Simulation summary

Crystal	Symmetry	Functional	Lattice thermal conductivity along a at 300 K by the Boltzmann equation in r2SCAN [W/(m K)]	Lattice thermal conductivity along b at 300 K by the Boltzmann equation in r2SCAN [W/(m K)]	Lattice thermal conductivity along c at 300 K by the Boltzmann equation in r2SCAN [W/(m K)]	Free path beyond which half of the heat is carried at 300 K by the Boltzmann equation in r2SCAN [nm]	Mean lattice thermal conductivity with one isotope of each element at 300 K by the Boltzmann equation in r2SCAN [W/(m K)]	Share of the heat-carrying phonons' scattering that is by four-phonon collisions at 300 K by the Boltzmann equation in r2SCAN [%]
orthorhombic BaGa2Se4 (barium gallium selenide)	#66	DFT-r2SCAN	4.07	1.58	1.37	23.8	2.38	7.9